First-principles data

Formula  Symmetry  System  experiment  Method  Remark  Electron affinity (EA) [eV]
LiClO4·3H2O(10-10) slab  P63mc  terminated by a half-occupied layer of Li, with 2 H beneath, from the bulk band edges  -  r2SCAN+rVV10  -  1.5
Ba2Y3Si2O8F5  Pba2  (100) surface, ending in F over O, from the bulk band edges  -  r2SCAN  -  1.1
K2Sn(NH2)6  R-3  (0001) surface, ending in K over 3 H, from the bulk band edges  -  r2SCAN  -  1.4
Y3AlO6  Cmc21  (010) surface, ending in 2 O over O, from the bulk band edges  -  r2SCAN  -  2.1
MgAl2O4(11-20) slab  P3m1  terminated by a half-occupied layer of AlO2, with MgAlO2 beneath, from the bulk band edges  -  HSE06  -  0.7
BiTe2Br4(010) slab  P-1  Br-terminated, with BiBr beneath, from the bulk band edges  -  HSE06  -  5.6
Sn2O(CN2)  Pccn  (001) surface, terminated by a half-occupied layer of O, with N beneath, from the bulk band edges  -  r2SCAN  -  3.8
Ba3Si2B6O16(011) slab  P-1  O-terminated, with BO2 beneath, from the bulk band edges  -  r2SCAN  -  0.7
KBiP2S7(100) slab  P21/c  S-terminated, with S and BiS beneath, from the bulk band edges  -  r2SCAN+rVV10  -  4.0
black dioptase (CuSiO3)  -  (11-20) surface, terminated by 2 O, with Si beneath, from the bulk band edges  -  HSE06  -  5.2
CuIrSiS4(101) slab  Imma  Si-terminated, with Cu beneath, from the bulk band edges  -  HSE06  -  3.7
CaYCuSe2S(001) slab  Cmcm  terminated by a half-occupied layer of CaCuS, with Se beneath, from the bulk band edges  -  HSE06  -  3.5
CaSiP2  P41212  (102) surface, ending in 2 Ca (out of Ca3Si) over Si (out of Ca3Si) and P, from the bulk band edges  -  HSE06  -  3.1
ScCrN2  R-3m  (10-11) surface, ending in half a plane of Sc over N, from the bulk band edges  -  HSE06  -  0.4
Ba3IrO6(11-1) slab  C2/m  O-terminated, with BaIrO2 beneath, from the bulk band edges  -  r2SCAN  -  3.0
As2S3O12(001) slab  P21/c  O-terminated, with 2 O beneath, from the bulk band edges  -  r2SCAN+rVV10  -  3.7
tavorite Fe(SO4)F(001) slab  C2/c  terminated by a half-occupied layer of Fe, with O beneath, from the bulk band edges  -  r2SCAN+U  -  6.8
Ba3Al2N4  Pnna  (001) surface, ending in 3 Ba over 2 N, from the bulk band edges  -  HSE06  The ionisation energy lies outside the usual range, so it may be wrong  -0.9
BaPtF6(11-20) slab  R-3m  terminated by 2 F, with BaPtF2 beneath, from the bulk band edges  -  HSE06  -  4.5
C30H28Co2N6O10  P-1  (10-1) surface, ending in H (out of C3H3) over O (out of CNO), half a plane of H, H, O, H (out of CH), N (out of CNO), O (out of C2O), CoH (out of CoHN2), CH (out of C3H3), C2O (out of C2H3O), 2 C, CH (out of CH2) and C, from the bulk band edges  -  r2SCAN+rVV10  -  2.5
BaZn(CO3)F2(10-12) slab  P63/m  F-terminated, with O beneath, from the bulk band edges  -  r2SCAN  -  1.9
m-HfO2(11-1) slab  -  O-terminated, with O and O beneath, from the bulk band edges  HfO2 (phase not stated): electron affinity 2.7 eV  r2SCAN  -  2.6
4H-AlN(11-20) slab  -  AlN-terminated, with AlN beneath, from the bulk band edges  AlN (phase not stated): electron affinity 1.9 eV (clean surface, approximate)  r2SCAN  -  1.6
Fe2InO4  P2/c  (30-1) surface, ending in O (out of InO2) over Fe, O (out of InO2), Fe, O, InO (out of InO2), O, Fe, O, InO (out of InO2) and O, from the bulk band edges  -  r2SCAN  -  4.3
Ba2ZnBi2(010) slab  Ibam  Ba-terminated, with Bi beneath, from the bulk band edges  -  r2SCAN+rVV10  -  2.6
half-Heusler DyNiBi(100) slab  -  Ni-terminated, with DyBi beneath, from the bulk band edges  -  r2SCAN  4f levels left out  3.4
Ag2FeSnSe4  Pmn21  (110) surface, ending in FeSe over Se, from the bulk band edges  -  HSE06  -  4.7
CaBiO3(001) slab  P21/c  CaO-terminated, with CaO beneath, from the bulk band edges  -  HSE06  -  2.9
BaCuO2(O2)  P-1  (001) surface, O-terminated, with BaO beneath, from the bulk band edges  -  HSE06  -  3.1
Ta4Rh5Sb5(110) slab  I-4  terminated by a half-occupied layer of Sb, with Rh beneath, from the bulk band edges  -  HSE06  -  3.4
half-Heusler TiPtGe  F-43m  (100) surface, ending in TiGe over Pt, from the bulk band edges  -  r2SCAN  -  3.4
Cs3CoBr5(101) slab  I4/mcm  terminated by a half-occupied layer of Br, with Br and Cs beneath, from the bulk band edges  -  r2SCAN+U+rVV10  -  3.5